First-principles data

formula, case, method, remark, distance between the attacked P and the O of the double bond [Å], P–H distance (attacked atom to the molecule's attacking atom) [Å], distance between the molecule's attacking and transferred hydrogen atoms [Å], "O–H separation, O of the double bond to the transferred H [Å]"
Si32P4O74 model of phosphosilicate glass with one phosphorus atom per eight silicon atoms, "reaction P=O + H2 → P(H)-OH of one molecule with one P=O bond, at one 1.45 Å bond picked for a low transition state, with the attacked P bonded to 4 O, and the double bond's O to 1 P, with the molecule beside it, before it reacts", r2SCAN+rVV10, the glass is a bond-switching model, 1.45, 3.83, 0.74, 2.30